r²SCAN+rVV10 gives Si-doped antipolar o-Hf0.5Zr0.5O2 (Pbca) with Si on 6.25% of cation sites and 1.56% of O sites vacant without charge compensation (zero external stress, random alloy modelled by one Hf15Zr15Si2O63 SQS) a mean atomic charge of Si from Bader analysis of 3.27 e, a mean atomic charge of Hf from Bader analysis of 2.73 e, a mean atomic charge of Zr from Bader analysis of 2.61 e and a mean atomic charge of O from Bader analysis of -1.37 e.